1. AlAuSiO₄ [No. 161]: DFT-r2SCAN hydrostatic piezoelectric coefficient 0.5 pC/N, least principal strain coefficient in a field along the polar axis -2.53 pC/N, largest piezoelectric shear coefficient 9.0 pC/N, largest coupling of a shear thickness vibration 5.0 %
2. Bi₂₄Sb₂O₄₁ [No. 16]: DFT-r2SCAN hydrostatic piezoelectric coefficient 0.0 pC/N, largest piezoelectric shear coefficient 49.3 pC/N, largest coupling of a shear thickness vibration 2.9 %
3. stannite Cu2ZnSiTe4 [I-42m]: r2SCAN+rVV10 hydrostatic piezoelectric coefficient 0.0 pC/N, largest piezoelectric shear coefficient 2.54 pC/N, largest coupling of a shear thickness vibration 0.1 %
4. GaAl3O6 [R3]: r2SCAN+U hydrostatic piezoelectric coefficient 0.4 pC/N, least principal strain coefficient in a field along the polar axis -0.2 pC/N, largest piezoelectric shear coefficient 1.5 pC/N, largest coupling of a shear thickness vibration 0.2 %, sensing figure of a clamped film 2.6 GV/m
5. Cd5OS4 [I-4m2]: r2SCAN+rVV10 hydrostatic piezoelectric coefficient 0.0 pC/N, largest piezoelectric shear coefficient 22.9 pC/N, largest coupling of a shear thickness vibration 11.61 %
6. Zn₂GeSe₄ [No. 82]: DFT-r2SCAN hydrostatic piezoelectric coefficient 0.0 pC/N, largest piezoelectric shear coefficient 2.8 pC/N, largest coupling of a shear thickness vibration 0.3 %
7. MgS [F-43m]: r2SCAN+rVV10 hydrostatic piezoelectric coefficient 0.0 pC/N, largest piezoelectric shear coefficient 10.4 pC/N, largest coupling of a shear thickness vibration 5.8 %
8. Hg₂Mg₃Se₅ [No. 119]: DFT-r2SCAN hydrostatic piezoelectric coefficient 0.0 pC/N, largest piezoelectric shear coefficient 11.3 pC/N, largest coupling of a shear thickness vibration 2.7 %, sensing figure of a clamped film 3.0 GV/m
9. GaInTeO₆ [No. 150]: DFT-r2SCAN hydrostatic piezoelectric coefficient 0.0 pC/N, largest piezoelectric shear coefficient 2.0 pC/N, largest coupling of a shear thickness vibration 0.2 %
10. Mg₂TeSe [No. 160]: r2SCAN+rVV10 hydrostatic piezoelectric coefficient 0.5 pC/N, least principal strain coefficient in a field along the polar axis -2.4 pC/N, largest piezoelectric shear coefficient 8.5 pC/N, largest coupling of a shear thickness vibration 2.5 %
11. Ga₅La₃GeO₁₄ [No. 143]: DFT-r2SCAN hydrostatic piezoelectric coefficient 1.3 pC/N, least principal strain coefficient in a field along the polar axis -0.1 pC/N, largest piezoelectric shear coefficient 11.0 pC/N, largest coupling of a shear thickness vibration 2.49 %
12. half-Heusler SnCoNb: DFT-r2SCAN hydrostatic piezoelectric coefficient 0.0 pC/N, largest piezoelectric shear coefficient 21.6 pC/N, largest coupling of a shear thickness vibration 10.0 %
13. Mg₂AsN₃ [No. 36]: DFT-r2SCAN hydrostatic piezoelectric coefficient 3.7 pC/N, least principal strain coefficient in a field along the polar axis -6.2 pC/N, largest piezoelectric shear coefficient 17.0 pC/N, largest coupling of a shear thickness vibration 17.1 %
14. Bi24Ta2O41 [P222]: DFT-r2SCAN hydrostatic piezoelectric coefficient 0.0 pC/N, largest piezoelectric shear coefficient 61.0 pC/N, largest coupling of a shear thickness vibration 3.7 %
15. Li2CaSiS4 [I-42m]: DFT-r2SCAN hydrostatic piezoelectric coefficient 0.0 pC/N, largest piezoelectric shear coefficient 21.7 pC/N, largest coupling of a shear thickness vibration 2.0 %
16. Mo₂ZnO₇ [No. 4]: DFT-r2SCAN hydrostatic piezoelectric coefficient 20.8 pC/N, largest piezoelectric shear coefficient 13.5 pC/N, largest coupling of a shear thickness vibration 2.0 %